Calculated properties

We ran DFT (r2SCAN) on Pr2WN4 (Fddd) and found that its DOS effective mass md* of the conduction band is 0.37 m0, its conduction band effective density of states Nc at 300 K is 5.7e+18 per cm³, its energy separation between the two lowest conduction bands is 1.37 eV, its mh is 1.4 m0, its density-of-states mass md* for holes is 2.2 m0 and its valence-band effective DOS at 300 K is 8e+19 per cm³.
We ran DFT (r2SCAN) on MnCa2As2 (Cmc2_1) and found that its DOS effective mass md* of the conduction band is 0.67 m0, its conduction band effective density of states Nc at 300 K is 1.4e+19 per cm³, its energy separation to the next conduction band of the same spin is 0.27 eV, its mh is 1.7 m0, its density-of-states mass md* for holes is 2.7 m0 and its valence-band effective DOS at 300 K is 1.1e+20 per cm³.
When Li2TlBiCl6 (R-3) is calculated with r2SCAN+rVV10, the DOS effective mass md* of the conduction band is 1.0 m0, the conduction band effective density of states Nc at 300 K is 2.6e+19 per cm³, the energy separation between the two lowest conduction bands is 0.23 eV, the mh is 0.86 m0, the density-of-states mass md* for holes is 0.82 m0 and the valence-band effective DOS at 300 K is 1.9e+19 per cm³.
When TlKTeO3 (P-3) is calculated with DFT (r2SCAN), the DOS effective mass md* of the conduction band is 1.5 m0, the conduction band effective density of states Nc at 300 K is 4.6e+19 per cm³, the energy separation between the two lowest conduction bands is 0.63 eV, the mh is 1.5 m0, the density-of-states mass md* for holes is 2.8 m0 and the valence-band effective DOS at 300 K is 1.2e+20 per cm³.
We ran DFT (r2SCAN) on AlIrRuTi (F-43m) and found that its DOS effective mass md* of the conduction band is 1.2 m0, its conduction band effective density of states Nc at 300 K is 3.4e+19 per cm³, its energy separation between the two lowest conduction bands is 0.08 eV, its mh is 0.23 m0, its density-of-states mass md* for holes is 0.64 m0 and its valence-band effective DOS at 300 K is 1.3e+19 per cm³.
We ran r2SCAN+rVV10 on AuAsS4 (P-1) and found that its DOS effective mass md* of the conduction band is 2.2 m0, its conduction band effective density of states Nc at 300 K is 8.1e+19 per cm³, its energy separation between the two lowest conduction bands is 0.30 eV, its mh is 1.5 m0, its density-of-states mass md* for holes is 1.4 m0 and its valence-band effective DOS at 300 K is 4.4e+19 per cm³.
When PdRbH (Cmcm) is calculated with DFT (r2SCAN), the DOS effective mass md* of the conduction band is 0.95 m0, the conduction band effective density of states Nc at 300 K is 2.3e+19 per cm³, the energy separation between the two lowest conduction bands is 2.24 eV, the mh is 1.7 m0, the density-of-states mass md* for holes is 14 m0 and the valence-band effective DOS at 300 K is 1.3e+21 per cm³.
When KNa2POS3 (Cm) is calculated with DFT (r2SCAN), the DOS effective mass md* of the conduction band is 3.0 m0, the conduction band effective density of states Nc at 300 K is 1.3e+20 per cm³, the energy separation between the two lowest conduction bands is 0.99 eV, the mh is 1.4 m0, the density-of-states mass md* for holes is 1.9 m0 and the valence-band effective DOS at 300 K is 6.6e+19 per cm³.
When Tl2KCsTe2 (P-3m1) is calculated with r2SCAN+rVV10, the DOS effective mass md* of the conduction band is 1.7 m0, the conduction band effective density of states Nc at 300 K is 5.6e+19 per cm³, the energy separation between the two lowest conduction bands is 0.65 eV, the mh is 0.79 m0, the density-of-states mass md* for holes is 2.0 m0 and the valence-band effective DOS at 300 K is 7.2e+19 per cm³.
When tellurium disulfide (TeS2) (P-3m1) is calculated with r2SCAN+rVV10, the DOS effective mass md* of the conduction band is 0.21 m0, the conduction band effective density of states Nc at 300 K is 2.3e+18 per cm³, the energy separation between the two lowest conduction bands is 0.87 eV, the mh is 0.55 m0, the density-of-states mass md* for holes is 1.0 m0 and the valence-band effective DOS at 300 K is 2.5e+19 per cm³.
We ran r2SCAN+U on CoAgCaF6 (Cc) and found that its DOS effective mass md* of the conduction band is 20 m0, its conduction band effective density of states Nc at 300 K is 2.3e+21 per cm³, its energy separation to the next conduction band of the same spin is 0.20 eV, its mh is 6.8 m0, its density-of-states mass md* for holes is 7.8 m0 and its valence-band effective DOS at 300 K is 5.5e+20 per cm³.
When CuLaCaTe3 (Cmcm) is calculated with r2SCAN+rVV10, the DOS effective mass md* of the conduction band is 1.0 m0, the conduction band effective density of states Nc at 300 K is 2.5e+19 per cm³, the energy separation between the two lowest conduction bands is 0.15 eV, the mh is 0.95 m0, the density-of-states mass md* for holes is 1.1 m0 and the valence-band effective DOS at 300 K is 2.9e+19 per cm³.
When Y2BrCl2 (C2/m) is calculated with r2SCAN+rVV10, the DOS effective mass md* of the conduction band is 2.8 m0, the conduction band effective density of states Nc at 300 K is 1.2e+20 per cm³, the energy separation between the two lowest conduction bands is 0.08 eV, the mh is 4.0 m0, the density-of-states mass md* for holes is 7.7 m0 and the valence-band effective DOS at 300 K is 5.4e+20 per cm³.
When Ag2P2O7 (C2/m) is calculated with DFT (r2SCAN), the DOS effective mass md* of the conduction band is 14 m0, the conduction band effective density of states Nc at 300 K is 1.3e+21 per cm³, the energy separation to the next conduction band of the same spin is 0.00 eV, the mh is 1.7 m0, the density-of-states mass md* for holes is 3.2 m0 and the valence-band effective DOS at 300 K is 1.5e+20 per cm³.
We ran r2SCAN+U on FeOF (P21/c) and found that its DOS effective mass md* of the conduction band is 22 m0, its conduction band effective density of states Nc at 300 K is 2.6e+21 per cm³, its energy separation to the next conduction band of the same spin is 0.01 eV, its mh is 3.6 m0, its density-of-states mass md* for holes is 6.5 m0 and its valence-band effective DOS at 300 K is 4.2e+20 per cm³.
We ran DFT (r2SCAN) on PmTb3N4 (P2/c) and found that its DOS effective mass md* of the conduction band is 0.42 m0, its conduction band effective density of states Nc at 300 K is 6.7e+18 per cm³, its energy separation between the two lowest conduction bands is 0.00 eV, its mh is 0.48 m0, its density-of-states mass md* for holes is 1.2 m0 and its valence-band effective DOS at 300 K is 3.1e+19 per cm³.